Calculated properties

## Na4BeAlSi4O12Cl in I-4, neutral Si vacancy, 46-atom cell, from the pure elements
HSE06 hybrid DFT results
formation enthalpy: 16.00 eV

## Nb4Pt5Ge5 in P1, neutral O interstitial, 28-atom cell, from the pure elements
r2SCAN meta-GGA results
formation enthalpy: -1.18 eV

## tetragonal TaCuAl6 in P4/mmm, neutral Al vacancy (next to 8 Al, 2 Cu and 2 Ta), supercell size: 32 atoms, reference: pure elements
HSE06 hybrid DFT results
remark: doubtful: it includes the strain energy of another functional's geometry
formation enthalpy: 0.50 eV

## rhombohedral Hf6TiN7 in R-3, neutral N self-interstitial, supercell size: 28 atoms, reference: pure elements
PET-MAD-S 1.6 (machine-learned potential) results
formation enthalpy: 3.33 eV

## monoclinic TaNb6C3N4 in Cm, neutral B interstitial, supercell size: 42 atoms, reference: pure elements
BEEF-vdW results
remark: doubtful: it includes the strain energy of another functional's geometry
formation enthalpy: -1.73 eV

## monoclinic ZrCu5Al7 in C2, neutral Al-on-Cu antisite defect (next to 6 Al and 4 Cu), supercell size: 26 atoms, reference: pure elements
MACE-MPA-0 (machine-learned potential) results
formation enthalpy: 0.51 eV

## orthorhombic BaPd3Ge in Imma, neutral Pd vacancy (site 2 of 2), supercell size: 30 atoms, reference: pure elements
r2SCAN meta-GGA results
formation enthalpy: 1.06 eV

## monoclinic Ga6Al2As3Sb5 in Pm, neutral Ga vacancy (site 2 of 6), supercell size: 32 atoms, reference: pure elements
HSE06 hybrid DFT results
remark: doubtful: it includes the strain energy of another functional's geometry
formation enthalpy: 3.02 eV

## Sn3Ge7Si6 in R3m, neutral Si-on-Ge antisite (site 4 of 7), 48-atom cell, from the pure elements
vdW-DF2 results
remark: doubtful: it includes the strain energy of another functional's geometry
formation enthalpy: -0.04 eV

## ZrAuCu4 in F-43m, neutral Cu vacancy, 24-atom cell, from the pure elements
r²SCAN-L results
remark: doubtful: it includes the strain energy of another functional's geometry
formation enthalpy: 0.77 eV

## La2Fe2GeSi in P4mm, neutral Fe-on-Ge antisite, 24-atom cell, from the pure elements
SOGGA results
remark: doubtful: it includes the strain energy of another functional's geometry
formation enthalpy: 4.90 eV

## orthorhombic InGaAl2N4 in Amm2, neutral Ga vacancy, supercell size: 32 atoms, reference: pure elements
DFT (PBEsol) results
formation enthalpy: 7.25 eV